formula, space group, theory, compression modulus [GPa]
YSm2Cd, P4mm, PET-OMat-S (machine-learned potential), 40
Sn2ZrS2Se4, P3m1, HSE06+D3(BJ), 42
ZrWTa2Se8, P3m1, rVV10, 45
Zn4HgCdS6, P3m1, Stillinger-Weber (force field), 83
Au3RhTa4, I4/mmm, HSE06, 225
Al9CuTi2, P-3m1, PET-OMat-S (machine-learned potential), 98
Bi2Ti4SbAs5, Pm, PET-MAD-S 1.6 (machine-learned potential), 96
CuBO2, I-42d, PBEsol, 227
InAuCo, Imma, PBEsol, 128
NiTaSi, F-43m, MACE-MPA-0 (machine-learned potential), 233
IrRuMoO6, P3m1, PET-OMat-S (machine-learned potential), 268
AgAuPdY, I-4m2, PBEsol, 123